DFT results

At the r2SCAN level, the chlorine-on-oxygen substitutional defect in InGaZnO₄ (amorphous) (charge -1, as a chloride ion, with two electrons trapped near it, with Cl bonded to Zn at 2.54 Å, In at 2.59 Å) (remark: a learned potential made the glass; the ion has left its site, so it's more like an interstitial near a neutral vacancy) shows a highest harmonic vibrational frequency of the defect atoms (host fixed) of 220 cm⁻¹ and a Bader charge on that Cl atom of -0.67 e.